| Crystal | Symmetry | Method | Remark | Formation energy [eV atom⁻¹] |
|---|---|---|---|---|
| CaCd2In | Fm-3m, No. 225 | r2SCAN-L | - | -0.26 |
| AuCu2Zn | I-4m2, No. 119 | DFT-PBEsol | - | -0.13 |
| Pd6FeCoAg4 | I4/mmm | DFT-PBEsol | not the ground state | -0.03 |
| Ag3PS4 | Pmn21 | DFT-HSE06 | - | -0.29 |
| In5P2AsBi2 | R3m | MACE-MPA-0 (machine-learned potential) | - | -0.08 |
| ZnInAlS4 | I-4, No. 82 | MS1 | - | -0.89 |
| Au3In | P4/mmm, No. 123 | DFT (LDA) | - | -0.08 |
| PbGa2S2Se2 | Cccm, No. 66 | r2SCAN+rVV10 | - | -0.78 |
| AgPt2Si | C2/m, No. 12 | DFT-HSE06 | doubtful: it includes the strain energy of another functional's geometry | -0.38 |
| HfRhSi2 | Pmn21 | r2SCAN+rVV10 | - | -0.76 |
| Ag3AuO2 | R-3m, No. 166 | MS1 | - | -0.06 |
| Fe6SiGe2 | P-62m, No. 189 | DFT-r2SCAN | - | -0.08 |
| Sc2SbTe | P-6m2, No. 187 | DFT (LDA) | - | -1.22 |
| LaAu5 | P4/mmm, No. 123 | DFT-PBEsol | - | -0.31 |
| ordered Mg0.5Cd0.5Se | R3m, No. 160 | DFT-r2SCAN | - | -1.11 |
| Ba2BN2I | R-3m | DFT (LDA) | - | -1.70 |
| Si2Sn | P4/nmm | vdW-DF-cx | doubtful: it includes the strain energy of another functional's geometry | 0.27 |
| YZrIn2 | Fm-3m, No. 225 | r2SCAN+D3(BJ)-ATM | - | -0.40 |
| LiBa2NS | P4/mmm, No. 123 | WC | - | -1.10 |
| NaSnH | P21/m, No. 11 | DFT-PBEsol | - | -0.14 |
| SrPtAs | P-6m2, No. 187 | DFT-HSE06 | doubtful: it includes the strain energy of another functional's geometry | -1.15 |
| GaAl3PSb3 | Cm, No. 8 | rMS-RPBEl | - | -0.22 |
| Ca3MgCuAg | I4/mmm | DFT-HSE06 | - | -0.10 |
| CaB2C2 | I4/mcm | DFT-r2SCAN | - | -0.48 |
| Sn2AsI | R-3m, No. 166 | OFR2 | - | -0.24 |
| LaCuO2 | P63/mmc, No. 194 | TM | - | -2.28 |
| TaIr | I41/amd, No. 141 | DFT-PBEsol | - | -0.51 |
| BaSrPt | I4mm, No. 107 | r2SCAN+rVV10 | - | -0.60 |
| delafossite ScCuO2 | R-3m, No. 166 | revTPSS | doubtful: it includes the strain energy of another functional's geometry | -2.31 |
| CaIn2SiGe | C2/m, No. 12 | BEEF-vdW | - | -0.16 |
| TiTa2Mo | Fm-3m, No. 225 | DFT-HSE06 | doubtful: it includes the strain energy of another functional's geometry | -0.01 |
| LiMgRhH6 | F-43m, No. 216 | MACE-MPA-0 (machine-learned potential) | - | -0.42 |